| formula | system | functional | remark | result |
|---|---|---|---|---|
| F adsorbed on clean InP(110), coverage 4.1 nm⁻² | removal of one surface atom as InF3(g), 1.47 nm² cell | HSE06//r²SCAN+rVV10 | not checked against measurements; a rebuilt layer, which a real surface needn't reach; an upper bound | removal energy of the most easily removed site found, with surface species providing any ligands 4.33 eV |
| hydroxylated (-111) surface of monoclinic HfO₂ with 2.3 terminal and 2.3 bridging OH groups per nm² | surface O atom (bonded to Mo of the adsorbate; accepting an H bond from O; 0.7 Å above the adsorbate-free surface's top heavy atom) beside the adsorbed product of the step O-H* + MoOCl4 → O-MoOCl3* + HCl, coverage 0.76 per nm² | r²SCAN on r²SCAN+rVV10 geometries | the product may have lower forms | ground-state Bader charge of O -0.85 e; Bader charge on core-ionised O, counting the hole's positive charge -0.59 e |